Calculated properties

[PBEsol ΔSCF on r2SCAN geometries] GaP, Sc substituting for Ga, charge 0, atom: P with 3 Ga at 2.35 Å and 1 Sc at 2.51 Å, 2.5 Å from the defect (remark: such values missed their lab check, which had only other elements; one k-point can split like atoms by about 0.3 eV): P 2p core-level binding energy shift from the defect-free crystal = -0.39 eV
[r2SCAN ΔSCF] InP, complex of N substituting for P and a P monovacancy, charge -1, atom: P with 4 In at 2.54 to 2.63 Å, 4.1 Å from the defect (remark: such values missed their lab check, which had only other elements; one k-point can split like atoms by about 0.3 eV): P 2p core-level binding energy shift from the defect-free crystal = -0.45 eV, initial-state component of the phosphorus 2p XPS chemical shift, referenced to the defect-free host = -0.38 eV, final-state contribution to the P 2p core-level shift relative to the perfect crystal = -0.07 eV